Calculated properties

When Cd2KCl5 (#63) is calculated with r2SCAN+rVV10, the electron DOS effective mass is 0.46 m0, the CB effective density of states at 300 K is 7.8e+18 cm⁻³, the energy offset of the second conduction band from the first is 0.51 eV, the hole effective mass m_h* is 1.3 m0, the valence-band density-of-states effective mass is 4.4 m0 and the effective density of states at the valence band edge at 300 K is 2.3e+20 cm⁻³.